DFT results

α-cristobalite SiO₂(101) with 4.9 Q³ silanols per nm², reaction O-[C3H9Si]* + MoO2Cl2 → O-MoOCl2(O[C3H9Si])* at a full inhibitor layer of (dimethylamino)trimethylsilane (bound by SiMe3(NMe2) + H* → SiC3H9* + C2H7N; 2.5 per nm²), 1.63 nm² supercell, gas pressure 10 Pa | transition-state theory on ωB97M-V//r2SCAN+rVV10 (remark: not checked against measurements; the product can fall back, so it assumes a further step that takes 1 s; with estimated vibrations) | lg(r_net / s⁻¹) per site, competing pathways excluded, T = 250 °C -16.8 | lg(r_net / s⁻¹) per site, competing pathways excluded, T = 400 °C -13.5 | lg(r_net / s⁻¹) per site, competing pathways excluded, T = 550 °C -12.5
Er-doped wurtzite AlN with Er on 33.3% of cation sites, zero external stress, random alloy modelled by one Al₃₂Er₁₆N₄₈ SQS | HSE06 (remark: the same calculation in r2SCAN+rVV10 missed its lab check) | kt2 (electromechanical coupling) 14.2 %
amorphous Al2O3 with 7.2 F per nm², Mo atom (in F6Mo; bonded to 6 F, and to O of the surface) of reacted MoF6 (turned into F6MoO (with O from the slab, on Al)), coverage 0.90 per nm² | HSE06 ΔSCF on r2SCAN+rVV10 geometries (remark: its lab check passed, but had no case like this; one small patch, and a learned potential made the glass; the surface is metastable, as it has a lower form; its calibration, in a metal, may not carry over; other products may be lower; less sure, as electrons probably drifted into a level that the hole pulls down; functionals disagree widely; less sure for a transition metal in a compound) | Mo 3d5/2 BE (vs. E_vac of the adsorbate-free surface, one-point calibration to experiment) 242.83 eV
Ir(111)-(2×2) with 0.25 ML of O in fcc sites, N atom (bonded to 2 H and N; donating an H bond to O) of intact adsorbed N2H4, coverage 0.98 × 10¹⁴ cm⁻² | PBEsol ΔSCF on r2SCAN+rVV10 geometries (remark: not checked against measurements) | N 1s XPS chemical shift vs. N bonded to 2 H and N in N₂H₄ vapor with the adsorbate-free substrate's work function added -0.94 eV
a-In-Zn-O (cation ratio In:Zn = 5:1), In atom (bonded to 5 O; to 6 O without the defect; 2.70 Å from the defect) at an O vacancy (charge +2; the missing O was bonded to 3 In and 1 Zn; nearest metals Zn at 2.5 Å, In at 2.6 Å, In at 2.7 Å, In at 2.7 Å and In at 3.0 Å) | r²SCAN (remark: not checked against measurements; a learned potential made the glass; without the cell's charged background, about 0.2 eV higher per unit of positive charge; with the core hole its sign may differ) | initial-state contribution to the In 1s binding energy shift from the average over In atoms in the defect-free film 0.37 eV | change in the atom's initial-state In 1s binding energy on introducing the defect 0.36 eV
HfF4(100) with one added HfF4 unit, reaction Hf* + 4 F* + 4 Al(CH3)3(g) → Hf(CH3)4(g) + 4 AlF(CH3)2(g) at the added Hf atom (originally bonded to 6 F), 1.52 nm² cell | ωB97M-V//r2SCAN+rVV10 (remark: r2SCAN+rVV10 missed its lab check on which materials etch) | ΔE_overall per atom removed 3.28 eV
H_i in a-In-Ga-Zn-O (In:Ga:Zn = 1:1:4), site-averaged | DD-PBE0 (remark: a learned potential made the glass; leaves out levels buried in the valence band, so may be too shallow) | occupied KS level of H measured from the conduction-band minimum, q = -1 -2.87 eV
scission of surface-bound Al(CH₃)₂ into surface-bound Al(CH₃) and CH₃ on Rh(111) | rev-vdW-DF2 (remark: this method puts whole depositions too far uphill) | Δ_rE for separately adsorbed species -0.23 eV
intrinsic stacking fault on (111) in a random diamond-cubic Ge0.833Sn0.167 alloy, local composition same as the bulk alloy (unsegregated) | HSE06 on r2SCAN geometries (remark: the same calculation in r2SCAN missed its lab check; the cell has little or no gap) | areal fault energy 61.5 mJ/m²
the aqueous conversion of [InF(OH)(H2O)4]⁺ (octahedral, singlet) to [InF(OH)(H2O)5]⁺ (pentagonal bipyramidal, singlet), balanced by liquid water | PBE0-D3(BJ)/SMD//B3LYP-D4 with no outer waters (remark: not checked against measurements) | ΔG° at 25 °C 18.3 kJ mol⁻¹
hydroxylated monoclinic HfO₂(1̄11) surface (2.3 terminal OH/nm², 2.3 bridging OH/nm²), intact adsorbed EtOH, coverage 0.76 × 10¹⁴ cm⁻² | r2SCAN on r2SCAN+rVV10 geometries | vacuum level with the adsorbate relative to that of the adsorbate-free surface -0.40 eV
Ru₂Si (No. 62), stoichiometric composition | PBEsol + transition-state theory with r2SCAN vibrations (remark: the same calculation in r2SCAN missed its lab check on diffusion in compounds; a lower path may exist) | -d ln D/d(1/k_BT) at 300 °C, D being the net-transport (not tracer) diffusivity of Ru along b 3.26 eV | base-10 logarithm of the net-transport diffusion coefficient of ruthenium along [010], as distinct from its tracer value, in cm²/s at 100 °C -44.8 | base-10 logarithm of the net-transport diffusion coefficient of ruthenium along [010], as distinct from its tracer value, in cm²/s at 300 °C -29.4 | base-10 logarithm of the net-transport diffusion coefficient of ruthenium along [010], as distinct from its tracer value, in cm²/s at 400 °C -25.2
electron-induced heterolytic dissociation BCl(PH₃) → BCl⁻ + PH₃⁺ in the gas phase | B2GP-PLYP-D3(BJ)//ωB97X-D3(BJ) (remark: not checked against measurements; a ground state's spin is unsure; the neutral has a lower form) | thermochemical threshold E_th(0 K) 9.79 eV
isolated neutral Be–F atom pair, b = 0 trajectory on the lowest electronic state found, as a function of relative translational energy | scalar-relativistic ωB97M-V (remark: not checked against measurements) | closest-approach distance at 1000 eV 0.1894 Å | closest-approach distance at 3000 eV 0.0984 Å
zirconium-alloyed HfO₂ in the tetragonal P42/nmc structure with the solute occupying 50% of cation positions and filling one by one the adjacent cation layers stacked along the a axis of the polar cell, Hf₁₆Zr₁₆O₆₄ supercell, zero stress | r2SCAN+rVV10 (remark: this method missed its lab check; functionals disagree widely) | one third of the trace of the static dielectric tensor at fixed strain 67.6 | lowest principal clamped static permittivity ε^S 17.5 | ε_2^S (static, ε_1^S ≤ ε_2^S ≤ ε_3^S, principal values) 86.8 | largest principal static dielectric constant at fixed strain 98.5
gas-phase protolysis Ir(acac)(cod) + HCl → Ir(cod)Cl + Hacac, Hacac: acetylacetone (enol), acac: acetylacetonate, cod: 1,5-cyclooctadiene | transition-state theory with Eckart tunneling on PBE0-D3(BJ)//ωB97X-D3(BJ) (remark: the same calculation in ωB97M-V missed its lab check on rates) | log₁₀ of the second-order rate constant (cm³ molecule⁻¹ s⁻¹) in the infinite-pressure limit at 100 °C -17.6 | log₁₀ of the second-order rate constant (cm³ molecule⁻¹ s⁻¹) in the infinite-pressure limit at 200 °C -16.7 | log₁₀ of the second-order rate constant (cm³ molecule⁻¹ s⁻¹) in the infinite-pressure limit at 300 °C -16.0 | log₁₀ of the second-order rate constant (cm³ molecule⁻¹ s⁻¹) in the infinite-pressure limit at 400 °C -15.6
Si, Nᵢ, charge state q = 0, spin S = 1/2, defect density 1×10²⁰ cm⁻³ | PBEsol (partly with r2SCAN force constants) + T-matrix and Boltzmann transport (remark: the same calculation in r2SCAN missed its lab check; leaves out scattering by the defect's spin or reorientation; from a small supercell, whose images affect the defect strongly) | κ_lat at 300 K with defect-induced IFC changes alone (defect mass set to zero) 76.8 W m-1 K-1
single Co atom on freestanding GaSe monolayer with one Se vacancy in the top Se layer | HSE06+rVV10 on r2SCAN+rVV10 geometries (remark: the same calculation in r2SCAN+rVV10 missed its lab check) | −ΔE_ads at the most stable site, relative to the free atom 3.90 eV | penetration transition-state energy vs. free atom -1.36 eV | energy of the most strongly bound site measured from the adatom state on the pristine sheet -2.88 eV | energy difference between the penetration transition state and an adatom on the pristine sheet, positive if the transition state is higher -0.33 eV
monoclinic As₂Te₃, O_Te, at the 4i position with 3 As nearest neighbours, average bond length 2.82 Å, under the growth conditions giving the lowest formation energy, Δμ(O) = -2.17 eV, Δμ(Te) = -0.01 eV vs. the elemental references | r2SCAN+rVV10 with HSE06 band edges (remark: a lower state may be missing; not checked against measurements) | defect formation energy at the valence band maximum (q = +2) 1.67 eV | defect formation energy at the valence band maximum (q = +1) 1.77 eV | defect formation energy at the valence band maximum (q = 0) 1.07 eV | defect formation energy at the valence band maximum (q = -2) 2.33 eV | formation energy (E_F = E_g/2) 1.07 eV
non-crystalline AlF₃, ligand transfer F* + HCl → Cl* + HF, which hands Cl to a top Al atom (originally bonded to 5 F), in-plane supercell area: 1.39 nm2 | r2SCAN+rVV10 (remark: one site of one small amorphous model) | zero-point vibrational energy correction to the barrier from the adsorbed state -0.06 eV | ΔZPE of the transition state relative to the separated reactants 0.01 eV | ΔZPE_ads (before reaction) 0.07 eV | zero-point correction to ΔE_r, non-interacting reactants to non-interacting products 0.04 eV
β-Si₃N₄(0001) surface with OH and NH densities of 6.0 and 6.0 nm⁻², respectively, (1,3-cyclohexadiene)(p-cymene)ruthenium adsorbed, 1.50 nm² supercell, gas pressure 10 Pa | transition-state theory on ωB97M-V//r2SCAN+rVV10 (remark: not checked against measurements; the slab has a lower form) | log10 θ_eq of the intact molecule at 250 °C, neglecting reactions -5.8
hydroxylated m-ZrO₂(1̄11) with 4.5 × 10¹⁴ bridging OH/cm², reaction butanal → C4H8O* (in which its C bonds to the surface's O), 1.33 nm² supercell, gas pressure 10 Pa | transition-state theory on ωB97M-V//r2SCAN+rVV10 (remark: r2SCAN+rVV10 missed its lab check on sticking probabilities; a higher saddle may lie on the way; includes a rearrangement of the surface; no saddle was found; the product can fall back, so it assumes a further step that takes 1 s) | lg(r_net / s⁻¹) per site, competing pathways excluded, T = 150 °C 1.2 | lg(r_net / s⁻¹) per site, competing pathways excluded, T = 250 °C -1.9 | lg(r_net / s⁻¹) per site, competing pathways excluded, T = 350 °C -3.9 | lg(r_net / s⁻¹) per site, competing pathways excluded, T = 450 °C -5.4
the reactant complex of the gas-phase reaction Si(CH3)3(OCH3) + Si(OH)(OSiH3)3 → Si(CH3)3(OSi(OSiH3)3) + CH3OH, singlet; second reactant: a molecular model of a lone silanol; surface modeled: silica | PBE0-D3(BJ)//ωB97X-D3(BJ) (remark: not checked against measurements) | H − H(separated reactants) at 298 K -45.5 kJ mol⁻¹
a shorted capacitor of wurtzite GaN (0001) between Mo(110) electrodes, 8 cation planes thick, bcc Mo strained to fit the film, abrupt single-domain model | PBEsol on r2SCAN+rVV10 geometries (remark: not checked against measurements; a band edge is near the Fermi level in r2SCAN+rVV10, so carriers may spill into the film) | out-of-plane electric field E_film (negative if opposed to the polarization P) 5.8 MV/cm
a-InGaZnO₄ (low density, 5.53 g/cc), Ga atom (with a share of the trapped electrons; neighbours O at 1.84, 1.92 and 1.92 Å; nearest metal Zn at 2.51 Å; 1.67 Å from the defect) at an O vacancy (charge 0; the missing O was bonded to 1 In, 2 Ga and 1 Zn; nearest metals Ga at 1.7 Å, Zn at 1.8 Å, In at 2.4 Å, Ga at 2.5 Å and Ga at 3.4 Å) | LAK ΔSCF on r2SCAN geometries (remark: not checked against measurements; a learned potential made the glass) | Ga 2p binding energy relative to the average for gallium in the defect-free film -0.72 eV
Mg on Hf's site in a stack of monoclinic HfO2(010) between Mo(110) electrodes with 5.6 more O per nm², 3.2 Å from the electrode's outer plane at interface 1, in the monoclinic HfO2, at a site bonded to 7 O, 9.4×10¹³ per cm² | HSE06 (remark: one site in one model; a hybrid's energy for a metal is a doubtful reference; not checked against measurements) | formation energy at the electrode's Fermi level (against hcp Mg and hcp Hf) 2.35 eV
gas-phase reaction Hf(N(CH3)2)3Cp + Si(OH)(NH2)3 → Hf(OSi(NH2)3)(N(CH3)2)3 + CpH, second reactant: a molecular model of a silanol on nitride; surface modeled: silicon nitride | PW6B95-D3(BJ)//ωB97X-D3(BJ) (remark: not checked against measurements; another of the model's groups binds in the highest saddle, which may lie too low) | ΔH‡(298 K) relative to separated reactants on the singlet surface 18.6 kJ mol⁻¹
Si (Fd-3m) with Te on 1.56% of the Si sites (7.7×10²⁰ cm⁻³), periodic array of neutral dopants, at the undoped r2SCAN lattice, no spin-orbit coupling | r²SCAN (remark: the same calculation in HSE06 missed its lab check; the band is ill-defined at some k-points; the mass is rough, as the band is strongly mixed) | m*_opt (electrons) 0.383 m0 | unscreened plasma energy ħω_p 2.36 eV
hydrated C₃H₃N₂⁻ ion in solution, singlet; ligand, in any protonation state: pyrazole | ωB97M-V/SMD//B3LYP-D4 with no outer waters | IAO charge on the most negative donor atom -0.42 e
gas-phase dissociation CNMe⁺ → CH2NC⁺ + H, parent molecule: methyl isocyanide | ωB97M-V//ωB97X-D3(BJ) (remark: not checked against measurements) | dissociation energy at 0 K 1.89 eV
IrSi (No. 62), (111) facet, outer planes as cut: Ir/Ir/Si/Ir at depths of 0.0/0.2/1.1/1.3 Å, axes: 5.6 × 3.3 × 6.3 Å | rev-vdW-DF2 (remark: not checked against measurements) | surface energy γ (at mid-range chemical potentials) 2.39 J m⁻² | surface energy γ (Si-poor limit) 2.26 J m⁻² | surface energy γ (Si-rich limit) 2.53 J m⁻²
an N vacancy with added H near the interface of Si3N4 on Si(001), 0.1 Å into the Si from interface 1 | HSE06 (remark: one site in one model) | total spin moment in charge state +2 0.00 μ_B | nearest-neighbour distance of the H atom (H–Si), q = +2 1.517 Å | IAO charge of the H atom, charge state +2 -0.14 e